Computed values

According to DFT-PBEsol, MoPtNi2 in I-4m2 has a N(E) within ~0.2 eV of E_F of 0.784 states/eV per atom, a ⟨v_F⟩ of 3.036 10⁵ m/s, a Voigt–Reuss–Hill shear modulus of 108.7 GPa, an E_VRH of 288.2 GPa, a C11 of 349.1 GPa and a C12 of 245.6 GPa.

At the HSE12 level, NbRuGe in P-6m2 shows a N(E) within ~0.2 eV of E_F of 0.333 states/eV per atom and a ⟨v_F⟩ of 8.063 10⁵ m/s.

At the DFT-r2SCAN level, Mg4NbRh5(110) in P4/mmm (8.8 Å thick) shows a N(E) within ~0.2 eV of E_F of 0.562 states/eV per atom.

According to DFT-r2SCAN, Y2RhGa3(10-10) in P6_3/mmc (9.4 Å thick) has a N(E) within ~0.2 eV of E_F of 0.433 states/eV per atom.

According to DFT-PBEsol, a (11-20) film of Zr2Zn2GaAl (approx. thickness 8 Å, Mg instead of the outermost Al) has a N(E) within ~0.2 eV of E_F of 0.687 states/eV per atom.

At the r2SCAN+SOC level, Ta2W3(11-20) in R-3m (9.0 Å thick) shows a N(E) within ~0.2 eV of E_F of 0.638 states/eV per atom.

According to HSEsol, NiAg2Cu4(11-20) in R3m (6.6 Å thick) has a N(E) within ~0.2 eV of E_F of 0.249 states/eV per atom, a spin polarization near E_F of 7.30 % and a max. atomic spin moment m_s of 0.971 Bohr magnetons.

At the DFT-HSE06 level, the (11-20) surface of Pt2ZnGe2 in P-3m1 (8.6 Å film) shows a N(E) within ~0.2 eV of E_F of 0.218 states/eV per atom.

At the DFT-HSE06 level, TaW4Ir5 in P4/mmm shows a N(E) within ~0.2 eV of E_F of 0.376 states/eV per atom.

At the DFT-r2SCAN level, Fe9Ge(010) in C2/m (4.0 Å thick) shows a N(E) within ~0.2 eV of E_F of 0.803 states/eV per atom, a spin polarization near E_F of -43.01 % and a max. atomic spin moment m_s of 3.065 Bohr magnetons.

At the SOGGA level, YNiGe2 in Cmcm shows a N(E) within ~0.2 eV of E_F of 0.411 states/eV per atom.

At the rev-vdW-DF2 level, Pt5Zn4Ga(110) in P4/mmm (8.0 Å thick) (remark: doubtful) shows a N(E) within ~0.2 eV of E_F of 0.398 states/eV per atom.

At the optPBE-vdW level, a (100) film of NiAgZn4 (~13 Å thick ({001} of the parent tetragonal lattice), outermost Zn replaced by Cd) shows a N(E) within ~0.2 eV of E_F of 0.389 states/eV per atom.

According to DFT-PBEsol, Ca3MgIn4(110) in P4/mmm (10.5 Å thick) (remark: doubtful: the cells may differ in a second way, such as a distortion that only some of them made, so their differences needn't come from the stated change) has a N(E) within ~0.2 eV of E_F of 0.500 states/eV per atom.

At the MS-PBEl level, a (001) film of WCr (about 12 Å thick, with Mo for the outermost W) shows a N(E) within ~0.2 eV of E_F of 0.856 states/eV per atom.

According to DFT-r2SCAN, BaPtIn3(100) in I4mm (9.5 Å thick) has a N(E) within ~0.2 eV of E_F of 0.529 states/eV per atom.